Crystal, Case, Theory, Remark, Result
organosilicate glass (SiCOH) with CH3/Si = 2/3 (Si27C18O45H54 model), "reaction Si-O + HF → Si-F + H-O of one molecule with one Si-O bond, r(Si–O) = 1.64 Å, θ(Si–O–Si) = 134°, one bond selected for low E_product, attacked Si CN = 3 (O) + 1 (C), leaving O CN = 2 (Si)", PBE0-D3(BJ) on r²SCAN+rVV10 geometries, the glass is a bond-switching model, "calculated gap of the cell at Γ (before the molecule comes) 7.97 eV; calculated gap of the cell at Γ (with the molecule beside it, before it reacts) 7.88 eV; calculated gap of the cell at Γ (at the transition state) 7.89 eV; calculated gap of the cell at Γ (in the product) 8.00 eV"
rutile TiO2 with 2 Sc_Ti and 1 V_O per 16-f.u. cell, "lowest-energy configuration found, relaxed to zero stress, space group P1, ideal rutile axes with a ≤ b, single domain at 0 K and constant strain", DFT-LDA, "the same calculation in r2SCAN+rVV10 missed its lab check; the rutile cell can't hold a distortion that may lower it; a very soft mode makes the permittivity uncertain along one axis; the cell is polar, so this may be a frozen ferroelectric's response; undoped rutile TiO2 comes out much too soft", lowest principal static permittivity 49.1; middle principal static permittivity 87.9; highest principal static permittivity 427
Ti on Hf's site in a stack of monoclinic HfO2(010) between TiN(001) electrodes, "10.6 Å from the electrode's outer plane at interface 1, in the monoclinic HfO2, at a site bonded to 7 O, 9.4×10¹³ per cm²", HSE, one site in one model; a hybrid's energy for a metal is a doubtful reference; not checked against measurements, formation energy at the electrode's Fermi level (against hcp Ti and hcp Hf) 0.85 eV
clean TiN(100) surface, "reaction HfCl4 → HfCl3* + Cl* at a full inhibitor layer of trimethoxy(propyl)silane (bound by Si(nPr)(OMe)3 → SiC5H13O2* + CH3O*; 1.7 per nm²), surface cell area 1.78 nm², p = 10 Pa", transition-state theory on rev-vdW-DF2//r²SCAN+rVV10, "not checked against measurements; from a constrained structure, not a true saddle; its electronic state is in doubt; with estimated vibrations", "log10 of the net rate per site in s⁻¹, ignoring competing reactions (150 °C) 4.2; log10 of the net rate per site in s⁻¹, ignoring competing reactions (250 °C) 4.1; log10 of the net rate per site in s⁻¹, ignoring competing reactions (350 °C) 3.8"
"amorphous mixed oxide of indium, gallium and zinc in the atomic proportions 10:1:1", "O atom (of a hydroxyl; neighbours In at 2.10 Å (which has 6 O), In at 2.20 Å (6 O), In at 2.27 Å (6 O); H at 1.037 Å; 1.04 Å from the defect) at interstitial H (charge +1; as a hydroxyl; nearest metals In at 2.5 Å, In at 2.6 Å, In at 2.8 Å, In at 2.9 Å and In at 2.9 Å)", r²SCAN ΔSCF, "a learned potential made the glass; the structure isn't a minimum in HSE06; includes a lasting rearrangement of the glass; without the cell's charged background, about 0.2 eV higher per unit of positive charge", core-level O 1s binding-energy shift (relative to its element's mean in the defect-free film) 0.79 eV
bare m-HfO2(-111) surface, "etch step CCl4(g) → CCl3 (near the surface, with no covalent bond to it) + Cl (on 1 Hf), where the CCl3 is held as a cation (CCl4 breaking its C-Cl bond), in-plane supercell area: 1.31 nm2", r²SCAN+rVV10, not checked against measurements, adsorption energy before reaction (negative if bound) -0.85 eV; reaction energy (from the separated reactants to the product) 0.03 eV
aqueous oxidation of the Si-Si bond of Si(SiH3)(PH2)(OH)-SiH3 (a cluster model of silicon with phosphorus) by peracetic acid, "1 M etchant, +3 explicit H2O, multi-step oxidation", ωB97M-V/C-PCM//B3LYP-D4, this method missed its lab check, "Gibbs energy of the reactant complex relative to the separated reactants (25 °C) 26.2 kJ/mol; Gibbs energy of the first transition state relative to the separated reactants (Si-O forms and H transfer, 25 °C) 87.3 kJ/mol; Gibbs energy of the intermediate relative to the separated reactants (adduct, 25 °C) 77.7 kJ/mol; Gibbs energy of the second transition state relative to the separated reactants (Si-O forms, Si-Si breaks and O-O breaks, 25 °C) 96.9 kJ/mol; Gibbs energy of the product complex relative to the separated reactants (25 °C) -506.1 kJ/mol"
Ru(Me-amd)2(CO) adsorbed on Ru(10-11), "Me-amd: N,N'-dimethylacetamidinate", rev-vdW-DF2, -, shortest bond from adsorbate Ru to surface Ru 2.59 Å; shortest bond from adsorbate N to surface Ru 2.02 Å; shortest bond from adsorbate C to surface Ru 1.98 Å; longest C-N bond length within the adsorbate 1.49 Å; longest C-C bond length within the adsorbate 1.52 Å; longest Ru-N bond length within the adsorbate 2.16 Å
sublimation 2 Sm(C2H12B2N)3(s) → Sm2B12C12H72N6(g) (C2H12B2N has SMILES [BH3-][N+]([BH3-])(C)C), "chain structure, P21/c, Z = 4 (primitive cell)", r²SCAN-D4//rev-vdW-DF2, the same calculation in rev-vdW-DF2 missed its lab check on differences between like compounds, static sublimation energy (no vibrations) 173.4 kJ/mol; sublimation enthalpy at 298 K (estimated as the static energy minus 2RT) 168.4 kJ/mol
As in place of one Ni atom in the top plane of the ferromagnetic Ni(111) surface, -, RPBE on rescaled rev-vdW-DF2 geometries, the same calculation in rev-vdW-DF2 missed its lab check on pure metals, "substitution energy (As taken from gaseous AsH3 minus 3/2 H2, Ni returned to ferromagnetic solid Ni) -1.86 eV; segregation energy (from the like site 4.0 Å deep, negative if this site is favored) -1.11 eV"
"amorphous mixed oxide of indium, gallium and zinc in the atomic proportions 1:2:1", "Zn atom (neighbours O at 1.92, 1.95 and 1.99 Å; H at 1.73 Å; nearest metal Zn at 2.98 Å; 1.73 Å from the defect) at an O vacancy holding one H (charge -1; as H on metal; the missing O was bonded to 1 In, 2 Ga and 1 Zn; nearest metals Zn at 1.8 Å, In at 2.2 Å, Ga at 2.4 Å, Ga at 3.1 Å and Zn at 3.4 Å)", r²SCAN, "such values missed their lab check; a learned potential made the glass; it may ionize in a larger cell; metals trap two of the electrons, and in HSE06 such forms are almost never as stable as charge +1", quadrupole coupling C_Q of ⁶⁷Zn -18.2 MHz; field-gradient asymmetry η 0.56
Cl ligand transfer (C5H5)TiCl3(a) + AlCl3(a) → (C5H5)TiCl2(a) + AlCl4(a) on the γ-TiAl(110) facet terminated by aluminum, -, RPBE//rev-vdW-DF2, this method puts whole depositions too far uphill; may include the slab's own magnetism, reaction energy (each species adsorbed separately) 0.00 eV
interstitial hydrogen near the interfaces of SiO2 on the polar basal faces of 4H-SiC, "1.2 Å into the amorphous SiO2 from interface 1, the Si face, (0001), of 4H-SiC against SiO2, bonded to 1 C at charge +2, bonded to 1 Si at charge -1", HISS, one site in one model; shallow levels aren't counted; includes a wider rearrangement of the stack, stable charge with the Fermi level at the VBM of 4H-SiC 2 e; stable charge with the Fermi level at the CBM of 4H-SiC -1 e
"β-Si3N4(0001) with 6.0 OH and 6.0 NH per nm², carrying the product of Ru(dmbd)(CO)3 → Ru(dmbd)(CO)2* + CO", "reaction Ru(dmbd)(CO)2* + H2 → RuH(CO)2(dmbd·H)*, 1.50 nm² cell, gas at 10 Pa", transition-state theory on optB88-vdW//r²SCAN+rVV10, "not checked against measurements; a lower path may exist; the product can fall back, so it assumes a further step that takes 1 s; the saddle may be that of another motion; the slab has a lower form", "log10 of the net rate per site in s⁻¹, ignoring competing reactions (150 °C) -6.3; log10 of the net rate per site in s⁻¹, ignoring competing reactions (250 °C) -7.1; log10 of the net rate per site in s⁻¹, ignoring competing reactions (350 °C) -7.6; log10 of the net rate per site in s⁻¹, ignoring competing reactions (450 °C) -8.0"
zincblende boron nitride, "substitutional arsenic impurity at the boron site, charge state +1, 1 unpaired electron", HSE, "from a small supercell, whose images affect the defect strongly", on-site force constant of As (softest direction) 34.2 eV/Å²; on-site force constant of As (intermediate direction) 49.7 eV/Å²; on-site force constant of As (stiffest direction) 49.7 eV/Å²
tetragonal tungsten disilicide, r2SCAN lattice parameters and atomic positions, r²SCAN + Boltzmann transport with a constant mean free path, not checked against measurements, "transverse orbital magnetoresistance Δρ/ρ (averaged over three axes, with field times mean free path at 100 T nm) 0.40 %; transverse orbital magnetoresistance Δρ/ρ (averaged over three axes, with field times mean free path at 1000 T nm) 26 %; longitudinal orbital magnetoresistance Δρ/ρ (averaged over three axes, with field times mean free path at 100 T nm) 0.011 %; longitudinal orbital magnetoresistance Δρ/ρ (averaged over three axes, with field times mean free path at 1000 T nm) 0.51 %"
I adatom overlayer on Pt(111), periodic surface cell of 1.29 square nanometres, RPBE//rev-vdW-DF2, -, "mean formation energy per adsorbate (5.4 per nm², against I2(g)) -0.83 eV; mean formation energy per adsorbate (6.2 per nm², against I2(g)) -0.72 eV; mean formation energy per adsorbate (7.0 per nm², against I2(g)) -0.65 eV"
germanium, "fluorine in an interstitial position neighboring boron at a substitutional site, ground-state structure at each charge state q", DD-r²SCAN, the pair may not be bound, "relaxation volume (charge -2, Fermi level at the valence band top) -13.3 Å³; relaxation volume (charge -2, Fermi level at the conduction band bottom) -28.8 Å³; slope of the formation energy with tensile biaxial strain in the (001) plane (charge -2, Fermi level at the valence band top, minimum over orientations) 72 meV/%; slope of the formation energy with tensile biaxial strain in the (001) plane (charge -2, Fermi level at the valence band top, maximum over orientations) 84 meV/%; slope of the formation energy with tensile strain under uniaxial stress along [110] (charge -2, Fermi level at the valence band top, minimum over orientations) 32 meV/%; slope of the formation energy with tensile strain under uniaxial stress along [110] (charge -2, Fermi level at the valence band top, maximum over orientations) 41 meV/%"
"a-InGaZnO4 (low density, 5.24 g/cc)", "Ga atom (with a share of the trapped electrons; neighbours O at 1.85, 1.96 and 2.06 Å; nearest metal Zn at 2.41 Å; 1.71 Å from the defect) at an O vacancy (charge 0; the missing O was bonded to 2 Ga and 1 Zn; nearest metals Ga at 1.7 Å, Ga at 1.8 Å, Zn at 1.9 Å, Zn at 2.9 Å and Zn at 3.6 Å)", LAK ΔSCF on r²SCAN geometries, not checked against measurements; a learned potential made the glass, core-level Ga 2p binding-energy shift (relative to its element's mean in the defect-free film) -0.44 eV
gaseous MnS2, name: manganese disulfide, ωB97X-D3(BJ), -, harmonic wavenumber (mode 1 of 4 in ascending order) 62 cm-1; harmonic wavenumber (mode 2 of 4 in ascending order) 63 cm-1; harmonic wavenumber (mode 3 of 4 in ascending order) 307 cm-1; harmonic wavenumber (mode 4 of 4 in ascending order) 462 cm-1
Zr(NEtMe)4 adsorbed on bare Mo(110), 0.65 intact molecules per nm², r²SCAN+rVV10, -, deformation energy of the surface 0.39 eV; deformation energy of the adsorbate 1.63 eV; interaction energy of the deformed adsorbate and surface -5.88 eV; nonlocal dispersion term of the adsorption energy -1.58 eV
rutile tin dioxide, "carbon in an interstitial position, in the most stable geometry along its diffusion pathway", r²SCAN, a rival form or path lies close; not checked against measurements, "lowest principal value of the elastic dipole (positive if it expands the crystal) (charge +4, Fermi level at the valence band top) 2.3 eV; middle principal value of the elastic dipole (positive if it expands the crystal) (charge +4, Fermi level at the valence band top) 3.2 eV; highest principal value of the elastic dipole (positive if it expands the crystal) (charge +4, Fermi level at the valence band top) 22.6 eV"
gas-phase reaction GeMe(OMe)3 → GeMe(OMe)2 + OMe, -, a collision-limit estimate on ωB97M-V//PBE0-D3(BJ), not checked against measurements, log10 of an upper bound on the high-pressure rate constant in s⁻¹ (200 °C) -22.6; log10 of an upper bound on the high-pressure rate constant in s⁻¹ (300 °C) -15.3; log10 of an upper bound on the high-pressure rate constant in s⁻¹ (400 °C) -10.1
reduced-density amorphous SiO2, "one Xe atom, most stable site in a single supercell, center 3.75 Å from the nearest unperturbed host atom, shortest guest–host distance d(Xe–O) = 3.76 Å, static", r²SCAN+rVV10, the glass is a bond-switching model, Bader charge of Xe 0.02 e; largest displacement of an atom of the glass 0.01 Å; strain energy of the glass 0.00 eV